DFT-HSE06 predicts that Vac_Sn⁰ (next to 6 Te) in Sn3Ge3STe5 (P1) (24-atom cell) has a theoretical largest Eg near the Fermi energy of 0.485 eV and a theoretical gap between the highest occupied and lowest unoccupied levels of 0.000 eV.
SevenNet-0 (machine-learned potential) gives Mg2Au2Ag (P4/mbm) a Hill shear modulus of 16.83 GPa, an isotropic Young's modulus in the Voigt–Reuss–Hill (VRH) scheme of 46.81 GPa, an elastic stiffness c11 of 98.95 GPa, an elastic stiffness c12 of 80.11 GPa, an elastic stiffness c13 of 62.30 GPa and an elastic stiffness c33 of 69.70 GPa.